Simulation summary

At the r2SCAN+rVV10 level, a rutile cell of 8 TiO2 formula units with 1 Ti replaced with Dy and 1 H inserted interstitially (lowest-energy configuration found, relaxed to zero stress, space group P1, parent rutile axes with a ≤ b) (remark: not checked against measurements; the cell is polar, so this may be a frozen ferroelectric's response; undoped rutile TiO2 comes out much too soft; includes local shifts around the defects) shows a P_ion (formal charges) of 16.6 μC/cm2.
At the r2SCAN+rVV10 level, SrTiO3 crystallized in a perovskite lattice ((110) film clamped to the lattice of SrVO3, space group Imm2, pseudocubic axes a ≤ b) (remark: not checked against measurements; functionals disagree on whether it's polar; the cell is polar, so this may be a frozen ferroelectric's response; omits the quantum motion that keeps real SrTiO3 non-polar) shows a P_ion (formal charges) of 3.1 μC/cm2.
According to GGA-PBEsol, rutile TiO2 ((110) film strained 25% of the way to the lattice of IrO2, space group Cmm2, the ideal rutile cell's axes a ≤ b) (remark: not checked against measurements; functionals disagree on whether it's polar; the cell is polar, so this may be a frozen ferroelectric's response; undoped rutile TiO2 comes out much too soft) has a P_ion (formal charges) of 18.1 μC/cm2.
According to GGA-PBEsol, a rutile cell of 8 TiO2 formula units with 1 Ti replaced with Al and 1 H inserted interstitially (most stable configuration found, (101)-oriented film pseudomorphic on MoO2, P1 symmetry, axes of the ideal rutile cell) (remark: not checked against measurements; for one orientation of the dopants; the cell is polar, so this may be a frozen ferroelectric's response; undoped rutile TiO2 comes out much too soft; includes local shifts around the defects) has a P_ion (formal charges) of 23.6 μC/cm2.
At the GGA-PBEsol level, perovskite SrTiO3 with 1 Sr replaced by Na and 1 O by F in a supercell of 4 formula units (minimum-energy configuration among those sampled, fully optimized, Cm symmetry, a ≤ b ≤ c in pseudocubic notation) (remark: not checked against measurements; the cell is polar, so this may be a frozen ferroelectric's response; its symmetry isn't settled; omits the quantum motion that keeps real SrTiO3 non-polar; includes local shifts around the defects) shows a P_ion (formal charges) of 17.0 μC/cm2.
According to GGA-PBEsol, a rutile TiO2 supercell (16 formula units) containing 1 oxygen vacancy and 2 Al substituting for Ti (coherent (110) epitaxy on IrO2, most stable of the configurations tested, Cm, axes in the ideal rutile setting with a ≤ b) (remark: not checked against measurements; the rutile cell can't hold a distortion that may lower it; for one orientation of the dopants; the cell is polar, so this may be a frozen ferroelectric's response; undoped rutile TiO2 comes out much too soft; includes local shifts around the defects) has a P_ion (formal charges) of 31.6 μC/cm2.
At the r2SCAN+rVV10 level, PbTiO3 crystallized in a perovskite lattice (Amm2 phase, (001) film biaxially strained by 0%, pseudocubic setting with a ≤ b) (remark: not checked against measurements; the cell is polar, so this may be a frozen ferroelectric's response) shows a P_ion (formal charges) of 44.8 μC/cm2.
At the r2SCAN+rVV10 level, rutile-phase TiO2 containing 1 Sc in place of Ti and 1 F in place of O per 16 formula units (lowest-energy config. found, stress = 0, SG Cm, ideal rutile axes, a ≤ b) (remark: not checked against measurements; functionals disagree on how polar it is; the cell is polar, so this may be a frozen ferroelectric's response; undoped rutile TiO2 comes out much too soft; includes local shifts around the defects) shows a P_ion (formal charges) of 3.2 μC/cm2.
According to GGA-PBEsol, a rutile cell of 8 TiO2 formula units in which 2 Ga and 1 W occupy Ti sites (lowest-energy configuration found, relaxed to zero stress, space group C2, parent rutile axes with a ≤ b) (remark: not checked against measurements; functionals disagree on whether it's polar; the cell is polar, so this may be a frozen ferroelectric's response; undoped rutile TiO2 comes out much too soft; includes local shifts around the defects) has a P_ion (formal charges) of 6.4 μC/cm2.
According to GGA-PBEsol, a rutile TiO2 supercell (16 formula units) containing 1 oxygen vacancy and 2 Al substituting for Ti (lowest-energy configuration found, (001) film under +1% biaxial strain, space group Cm, ideal rutile axes with a ≤ b) (remark: not checked against measurements; the rutile cell can't hold a distortion that may lower it; functionals disagree on whether it's polar; the cell is polar, so this may be a frozen ferroelectric's response; undoped rutile TiO2 comes out much too soft; includes local shifts around the defects) has a P_ion (formal charges) of 11.8 μC/cm2.
At the r2SCAN+rVV10 level, SrTiO3 (perovskite) with vacancy concentrations of 1/4 V_Sr and 1/4 V_O per formula unit (minimum-energy configuration among those sampled, fully optimized, P1 symmetry, a ≤ b ≤ c in pseudocubic notation) (remark: not checked against measurements; functionals disagree on whether it's polar; the cell is polar, so this may be a frozen ferroelectric's response; omits the quantum motion that keeps real SrTiO3 non-polar; includes local shifts around the defects) shows a P_ion (formal charges) of 25.0 μC/cm2.
At the GGA-PBEsol level, a rutile cell of 8 TiO2 formula units in which 1 Ga and 1 Sb occupy Ti sites (lowest-energy config. found, stress = 0, s.g. Imm2, ideal-rutile axes a ≤ b) (remark: not checked against measurements; the cell is polar, so this may be a frozen ferroelectric's response; undoped rutile TiO2 comes out much too soft; includes local shifts around the defects) shows a P_ion (formal charges) of 7.5 μC/cm2.
At the DFT-LDA level, a (001) superlattice of anatase TiO2 and HfO2 (3 and 1 cation planes in turn, stress-free, space group P-421m, the ideal anatase cell's axes a ≤ b) (remark: not checked against measurements; functionals disagree on whether it's polar) shows a P_ion (formal charges) of 0.0 μC/cm2.
According to r2SCAN+rVV10, rutile TiO2 with 1 Sc for Ti and 1 interstitial H in 16 formula units (lowest arrangement found, stress-free, space group P1, the ideal rutile cell's axes a ≤ b) (remark: not checked against measurements; the rutile cell can't hold a distortion that may lower it; functionals disagree on how polar it is; the cell is polar, so this may be a frozen ferroelectric's response; undoped rutile TiO2 comes out much too soft; includes local shifts around the defects) has a P_ion (formal charges) of 5.3 μC/cm2.
At the GGA-PBEsol level, a TiO2/SnO2 superlattice (rutile phase, (100) stacking) (alternating 2 and 2 cation planes, zero stress, space group Pc, ideal rutile axes) (remark: not checked against measurements; the cell is polar, so this may be a frozen ferroelectric's response; undoped rutile TiO2 comes out much too soft) shows a P_ion (formal charges) of 16.6 μC/cm2.
At the GGA-PBEsol level, TiO2 in the rutile structure with Zr occupying 1 of the Ti sites in 8 formula units (film orientation: (001), biaxial strain: -2%, space group: C2/m, axes: ideal rutile cell with a ≤ b) (remark: not checked against measurements; functionals disagree on whether it's polar; undoped rutile TiO2 comes out much too soft; includes local shifts around the defects) shows a P_ion (formal charges) of 0.0 μC/cm2.